Sc2SbBi (P63/mmc); MACE-MPA-0 (machine-learned potential); formation energy -0.82 eV/atom
(110) Ag<sub>7</sub>Al<sub>3</sub> surface (Pmm2), 7.1 Å thick; r2SCAN+D3(BJ) (remark: doubtful: it includes the strain energy of another functional's geometry); surface energy 1.13 J/m2
(10-10) Hg<sub>2</sub>NbF<sub>6</sub> surface (P-31m), 17.3 Å thick; BEEF-vdW; density of states within about 0.2 eV of the Fermi level 0.116 states/eV per atom
Sc3CoAg2 (Cmmm); SevenNet-l3i5 (machine-learned potential) (remark: without LO-TO splitting); highest zone-center phonon 239 cm-1
YHf<sub>11</sub>In<sub>16</sub> (Cmmm); HSE06; density of states within about 0.4 eV of the Fermi level 0.500 states/eV per atom
Ge<sub>2</sub>N<sub>2</sub>O (Cmc2<sub>1</sub>), Se at the N position, sublattice concentration 1/16; rev-vdW-DF2 (remark: doubtful: it includes the strain energy of another functional's geometry); substitution energy 2.62 eV
V<sub>3</sub>SiC (Cmcm), P at the C position, sublattice concentration 1/6; rev-vdW-DF2 (remark: doubtful: it includes the strain energy of another functional's geometry); substitution energy 1.68 eV
RbCo3O6 (C2/m), (010) surface, 8.4 Å film; HSE06; largest spin moment on one atom 2.144 μB
(110) Pt<sub>3</sub>Si surface (C2/m), 13.6 Å thick; HISS; theoretical band gap 0.00 eV
Ti2VGe2 (P4/mbm), (100) surface, 9.8 Å film; r2SCAN+D3(BJ)-ATM; density of states within about 0.2 eV of the Fermi level 0.583 states/eV per atom; spin polarisation near the Fermi level -31.65 %; largest spin moment on one atom 2.193 μB
(100) ScTaO<sub>4</sub> surface (Pmn2<sub>1</sub>), 3.9 Å thick; PBEsol; surface energy 0.48 J/m2
(101) Sr<sub>3</sub>Ti<sub>2</sub>O<sub>6</sub> surface (I4/mmm), 11.5 Å thick; HISS (remark: doubtful: it includes the strain energy of another functional's geometry); surface energy 1.03 J/m2
(100) Au<sub>2</sub>Zn<sub>2</sub>In surface (P4/mbm), 7.8 Å thick; PBEsol+SOC; density of states within about 0.2 eV of the Fermi level 0.351 states/eV per atom
SrCa<sub>2</sub>LaIr (P2/m), Pt at the Ir position, sublattice concentration 1/6; PBEsol; density of states within about 0.4 eV of the Fermi level 0.744 states/eV per atom
V2Pt3Zn (P4/mmm), (110) surface, 7.7 Å film; PBEsol; mean distance to the nearest neighbour 2.597 Å; distance between the film's outermost nuclei 6.288 Å; shortest distance between two atoms 2.552 Å
(110) Zr<sub>4</sub>VCN<sub>4</sub> surface (I4mm), 4.5 Å thick; HSE06; magnetic moment 0.20 μB/atom